Simulation summary

We ran DFT (r2SCAN) on MgFeRh4Zn2 (P4/mmm) and found that its states at the Fermi level is 0.42 per eV per atom.

We ran r2SCAN+rVV10 on Bi2IrSe4Cl (C2/m) and found that its mean Bader basin volume (Bi) is 22.9 Å³, its mean Bader basin volume (Ir) is 18.0 Å³, its mean Bader basin volume (Se) is 25.2 Å³ and its mean Bader basin volume (Cl) is 26.2 Å³.